[HSE06 hybrid DFT] K2HgTe2 (C2/m), (010) surface, 10.6 Å film: computed bandgap = 2.53 eV
[r2SCAN+SOC] Zr2TaSe6, neutral Ta vacancy in a sheet, 36-atom cell: WF = 5.87 eV
[DFT (PBEsol)] Ta-Rh-Co-Zn compound TaRhCoZn (I-4m2, No. 119): elastic Debye temperature θ_D = 369.7 K
[r2SCAN+D3(BJ)-ATM] ZrSnS3Se (Cm, No. 8), neutral V_Se, 36-atom cell: computed largest gap near E_F = 0.307 eV, computed occupied-unoccupied gap = 0.000 eV
[r2SCAN+rVV10] VSe5 (vanadium selenide) (Cmcm, No. 63), freestanding sheet, 1 layer: spin polarization P close to the Fermi level = 36.58 %, highest spin moment of any atom = 1.288 Bohr magnetons
[HSE06 hybrid DFT] CaVAs2O8(100) surface (C2/m, No. 12), 12.0 Å film: total magnetic moment per atom = 0.03 μB/atom
[HISS] TaB2 (I41/amd), (100) surface, 9.5 Å film: WF = 5.14 eV [expt.: TaB2 (P6/mmm): work function 4.09 eV (298 K)]
[MACE-MPA-0 (machine-learned potential)] Ti2Ge (titanium germanide) (I4/mcm, No. 140): enthalpy of formation = -0.55 eV atom⁻¹